DFT results

AlMn<sub>2</sub>B<sub>2</sub> MAB phase was studied in PBEsol+DMFT, where its maximum long-time d-shell magnetic moment in the paramagnetic phase equals 0.504 μ_B and its largest unscreened (instantaneous) d-shell local moment equals 1.887 μ_B.
A film with its surfaces parallel to the (101) planes of Al<sub>4</sub>Cr (~12 Å slab cut parallel to the {215} planes of the tetragonal parent structure) was studied in PBEsol+DMFT, where its maximum long-time d-shell magnetic moment in the paramagnetic phase equals 2.450 μ_B and its largest unscreened (instantaneous) d-shell local moment equals 3.014 μ_B.
AuNi<sub>3</sub>La<sub>2</sub>As<sub>4</sub> in P-4m2 was studied in PBEsol+DMFT, where its maximum long-time d-shell magnetic moment in the paramagnetic phase equals 0.127 μ_B and its largest unscreened (instantaneous) d-shell local moment equals 0.994 μ_B.
Within PBEsol+DMFT, Y3FeAl3Sn2 in P-62m is found to have a maximum long-time d-shell magnetic moment in the paramagnetic phase of 0.595 μ_B and a largest unscreened (instantaneous) d-shell local moment of 1.847 μ_B.
The (110) surface of Fe4Rh5Zn in P4/mmm (4.2 Å film) was studied in PBEsol+DMFT, where its maximum long-time d-shell magnetic moment in the paramagnetic phase equals 2.965 μ_B and its largest unscreened (instantaneous) d-shell local moment equals 3.095 μ_B.
Within PBEsol+DMFT, neutral interstitial Si in PdPt<sub>3</sub>Zr<sub>2</sub>Si<sub>4</sub> in P-4m2 (calculated in a cell of 40 atoms) is found to have a maximum long-time d-shell magnetic moment in the paramagnetic phase of 0.031 μ_B and a largest unscreened (instantaneous) d-shell local moment of 0.773 μ_B.
Ag at the Si position in epsilon-CoSi (x_Ag = 12.5%) was studied in PBEsol+DMFT, where its maximum long-time d-shell magnetic moment in the paramagnetic phase equals 0.170 μ_B and its largest unscreened (instantaneous) d-shell local moment equals 1.325 μ_B.
A neutral He interstitial in Pd9Ag2Sn in P4/mmm (24-atom cell) was studied in PBEsol+DMFT, where its maximum long-time d-shell magnetic moment in the paramagnetic phase equals 0.079 μ_B and its largest unscreened (instantaneous) d-shell local moment equals 0.673 μ_B.
Within PBEsol+DMFT, TiMnFe2Ir2Al2 in P-4m2 is found to have a maximum long-time d-shell magnetic moment in the paramagnetic phase of 3.003 μ_B and a largest unscreened (instantaneous) d-shell local moment of 3.278 μ_B.
Within PBEsol+DMFT, Mo<sub>3</sub>RbSe<sub>3</sub> in P6<sub>3</sub>/m is found to have a maximum long-time d-shell magnetic moment in the paramagnetic phase of 0.052 μ_B, a largest unscreened (instantaneous) d-shell local moment of 1.709 μ_B and a quasiparticle mass renormalization of 1.087.
Within PBEsol+DMFT, Si at the Sn position (site 2 of 2) in Sn<sub>2</sub>Fe in Fmmm (1-in-24 replacement) is found to have a maximum long-time d-shell magnetic moment in the paramagnetic phase of 1.176 μ_B and a largest unscreened (instantaneous) d-shell local moment of 1.997 μ_B.
Within PBEsol+DMFT, InCoRhTi in I-4m2 is found to have a maximum long-time d-shell magnetic moment in the paramagnetic phase of 0.736 μ_B and a largest unscreened (instantaneous) d-shell local moment of 1.564 μ_B.
Within PBEsol+DMFT, a (1 0 0)-oriented surface of MnNb<sub>2</sub>Si<sub>2</sub> in P4/mbm (slab thickness = 9.5 Å) (remark: not the ground state) is found to have a maximum long-time d-shell magnetic moment in the paramagnetic phase of 3.326 μ_B and a largest unscreened (instantaneous) d-shell local moment of 3.532 μ_B.
CuBa<sub>2</sub>O<sub>2</sub>F<sub>2</sub> in I4/mmm was studied in PBEsol+DMFT, where its maximum long-time d-shell magnetic moment in the paramagnetic phase equals 0.782 μ_B and its largest unscreened (instantaneous) d-shell local moment equals 0.910 μ_B.
Within PBEsol+DMFT, a film with its surfaces parallel to the (100) planes of Ni<sub>2</sub>CoTa (thickness ≈ 7 Å) is found to have a maximum long-time d-shell magnetic moment in the paramagnetic phase of 0.318 μ_B, a largest unscreened (instantaneous) d-shell local moment of 1.466 μ_B and a quasiparticle mass renormalization of 1.489.
C substituting for B (site 6 of 8) in Fe5Co3B8 in Pmm2 (6.25% C) was studied in PBEsol+DMFT, where its maximum long-time d-shell magnetic moment in the paramagnetic phase equals 0.765 μ_B and its largest unscreened (instantaneous) d-shell local moment equals 1.827 μ_B.
Within PBEsol+DMFT, Cr<sub>7</sub>Se<sub>8</sub> in C2/m is found to have a maximum long-time d-shell magnetic moment in the paramagnetic phase of 3.706 μ_B and a largest unscreened (instantaneous) d-shell local moment of 3.884 μ_B.
Within PBEsol+DMFT, D019 Co<sub>3</sub>Mo is found to have a maximum long-time d-shell magnetic moment in the paramagnetic phase of 0.255 μ_B and a largest unscreened (instantaneous) d-shell local moment of 1.770 μ_B.
A neutral C-on-N antisite (next to 6 Ti) in Cr<sub>2</sub>Ti<sub>2</sub>CN<sub>3</sub> in R-3m (calculated in a cell of 32 atoms) was studied in PBEsol+DMFT, where its maximum long-time d-shell magnetic moment in the paramagnetic phase equals 2.247 μ_B and its largest unscreened (instantaneous) d-shell local moment equals 2.739 μ_B.
Within PBEsol+DMFT, W<sub>7</sub>FeB<sub>4</sub> in C2/m (near configuration) is found to have a maximum long-time d-shell magnetic moment in the paramagnetic phase of 1.005 μ_B and a largest unscreened (instantaneous) d-shell local moment of 2.040 μ_B.
The (0001) surface of Fe5Co2 in R-3m (11.3 Å film) was studied in PBEsol+DMFT, where its maximum long-time d-shell magnetic moment in the paramagnetic phase equals 2.613 μ_B and its largest unscreened (instantaneous) d-shell local moment equals 2.808 μ_B.
Zn substituting for Mn in MnCo2Al in Fm-3m (1 in 8) was studied in PBEsol+DMFT, where its maximum long-time d-shell magnetic moment in the paramagnetic phase equals 3.249 μ_B and its largest unscreened (instantaneous) d-shell local moment equals 3.471 μ_B.
Within PBEsol+DMFT, osbornite (TiN) is found to have a maximum long-time d-shell magnetic moment in the paramagnetic phase of 0.089 μ_B and a largest unscreened (instantaneous) d-shell local moment of 1.426 μ_B.
Within PBEsol+DMFT, Co at the Ni position (site 3 of 5) in AlNi<sub>12</sub>As<sub>3</sub> in P4/mmm (x_Co = 8.33%) is found to have a maximum long-time d-shell magnetic moment in the paramagnetic phase of 0.409 μ_B and a largest unscreened (instantaneous) d-shell local moment of 1.479 μ_B.
Within PBEsol+DMFT, MoBr<sub>2</sub>Cl<sub>2</sub> in C2/m is found to have a maximum long-time d-shell magnetic moment in the paramagnetic phase of 0.765 μ_B, a largest unscreened (instantaneous) d-shell local moment of 1.838 μ_B and a quasiparticle mass renormalization of 1.643.
Within PBEsol+DMFT, Mo at the Sb position (5-fold site) in stibnite Sb<sub>2</sub>S<sub>3</sub> in Pnma (1-in-16 replacement) is found to have a maximum long-time d-shell magnetic moment in the paramagnetic phase of 2.651 μ_B and a largest unscreened (instantaneous) d-shell local moment of 2.919 μ_B.
Ni<sub>6</sub>RhW in I4/mmm was studied in PBEsol+DMFT, where its maximum long-time d-shell magnetic moment in the paramagnetic phase equals 0.289 μ_B, its largest unscreened (instantaneous) d-shell local moment equals 1.235 μ_B and its quasiparticle mass renormalization equals 1.829.
AlCuPtMn in F-43m was studied in PBEsol+DMFT, where its maximum long-time d-shell magnetic moment in the paramagnetic phase equals 3.552 μ_B and its largest unscreened (instantaneous) d-shell local moment equals 3.697 μ_B.
Ir substituting for Ni in ZrNi2Si2 in I4/mmm (1 in 10) was studied in PBEsol+DMFT, where its maximum long-time d-shell magnetic moment in the paramagnetic phase equals 0.071 μ_B and its largest unscreened (instantaneous) d-shell local moment equals 0.979 μ_B.
Within PBEsol+DMFT, the neutral Co vacancy in CoMoNbTi in F-43m (calculated in a cell of 32 atoms) is found to have a maximum long-time d-shell magnetic moment in the paramagnetic phase of 0.278 μ_B and a largest unscreened (instantaneous) d-shell local moment of 1.741 μ_B.
Cr8N in P42/mnm was studied in PBEsol+DMFT, where its maximum long-time d-shell magnetic moment in the paramagnetic phase equals 0.382 μ_B and its largest unscreened (instantaneous) d-shell local moment equals 2.043 μ_B.
Ru3Al5 in P4/mmm was studied in PBEsol+DMFT, where its maximum long-time d-shell magnetic moment in the paramagnetic phase equals 0.030 μ_B, its largest unscreened (instantaneous) d-shell local moment equals 1.367 μ_B and its quasiparticle mass renormalization equals 1.062.